{"formula": "Al3 B5 Ga1 N12 Sc3", "sg": "P31m", "xc": "DFT-r2SCAN", "remark": "doubtful: the cell and its end members may not have kept one structure", "mixing energy relative to ScGa2AlN4 and ScB2AlN4 in the P3m1 structure [meV/atom]": -4.270}
{"formula": "Rb2ClBr", "sg": "P4/mmm", "xc": "PBE+D3", "highest zone-center phonon frequency of the computed cell [cm⁻¹]": 94.62}
{"formula": "(11-20)-oriented Li1 Nb1 S3 surface", "sg": "R-3", "case": "film thickness 6.1 Å", "xc": "DFT-PBEsol", "theoretical minimum direct energy gap [eV]": 0.999}
{"formula": "In2SeS", "sg": "P3m1", "case": "sheet, 2 layers", "xc": "vdW-DF-C09", "CBM effective mass [m_0]": 0.19}
{"formula": "(010)-oriented Hf1 O4 Sn1 surface", "sg": "Cmmm", "case": "film thickness 13.8 Å", "xc": "r2SCAN+rVV10", "E_vac − E_VBM [eV]": 7.67}
{"formula": "Al1 B1 N2", "case": "slab model of the (010) surface, slab thickness of about 10 Å, indexed in the ordered cell, Al atoms nearest the surface replaced with In", "xc": "DFT-PBE", "mean nearest-neighbour distance [angstrom]": 1.690, "geometric thickness (center to center of the outermost atoms) [angstrom]": 9.190, "substituent–host nearest-neighbor distance in the film [angstrom]": 2.177}
{"formula": "alpha-Ga2O3", "sg": "R-3c", "xc": "DFT-PBE", "hole effective mass (harmonic mean over directions) [m_0]": 1.430, "highest zone-center phonon frequency of the computed cell [cm⁻¹]": 643.0}
{"formula": "(10-10)-oriented hexagonal ZnTe surface", "sg": "P63mc", "case": "film thickness 7.4 Å", "xc": "DFT-PBEsol", "E_vac − E_CBM [eV]": 3.44, "experimental value": "ZnTe (F-43m): electron affinity 3.5 eV (approximate value)"}
{"formula": "As1 Ga3 In3 Sb5", "sg": "Cm", "xc": "DFT-PBE", "formation energy per atom [eV/atom]": -0.14}
{"formula": "Al2O3", "sg": "Pbcn", "case": "(100) surface, 14.2 Å film", "xc": "DFT-PBE", "mean nearest-neighbour distance [angstrom]": 1.854, "slab thickness d between the centres of the outermost atoms [angstrom]": 12.66, "shortest nearest-neighbor distance [angstrom]": 1.781}
{"formula": "cubic perovskite KMnF3", "sg": "Pm-3m", "xc": "DFT-PBEsol", "Poisson's ratio (Hill)": 0.327, "polycrystalline longitudinal elastic wave velocity vl [km/s]": 5.624, "shear sound speed (polycrystalline) [km/s]": 2.850, "Debye temperature from elastic constants [K]": 390.6, "experimental value": "Poisson's ratio 0.294 (perovskite, single crystal, 298 K, Hill average of single-crystal constants, ultrasonic pulse), longitudinal speed of sound 5.581 km/s (cubic perovskite, 298 K, Hill average of single-crystal elastic constants, ultrasonic pulse), transverse speed of sound 3.014 km/s (perovskite, single crystal, 298 K, Hill average of single-crystal constants, ultrasonic pulse), Debye temperature 408.7 K (perovskite, single crystal, 298 K, from elastic constants, from Hill average velocities, ultrasonic pulse)"}
{"formula": "(100)-oriented ordered Hf0.5Ti0.5O2 surface", "sg": "C2/m", "case": "film thickness 5.0 Å", "xc": "PET-OMAD-S (machine-learned potential)", "surface energy σ [J/m²]": 1.26}